Simulation summary

SnP [I4mm] was studied in PBEsol + SOC, where its room-temperature resistivity equals 7.7 micro-ohm cm.
Tb(SO₄)F·H₂O [P2₁/c, no. 14] was studied in r2SCAN, where its gravimetric heat capacity at constant volume (298 K) equals 0.535 J/(g K).
Within r²SCAN+rVV10 and r²SCAN, Sr₂MgBiP [Cmc2₁, no. 36] (remark: signs depend on the cell's orientation) is found to have a piezoelectric strain tensor component d15 of -5.0 pC/N, a piezoelectric strain tensor component d24 of -12.3 pC/N, a piezoelectric strain tensor component d31 of 0.6 pC/N, a piezoelectric strain tensor component d32 of -9.7 pC/N and a piezoelectric strain tensor component d33 of 12.6 pC/N.
LiMoS₂ [P1̄, no. 2] was studied in HSE06 + SOC, where its intrinsic carrier concentration at 900 K equals 4e+16 cm⁻³.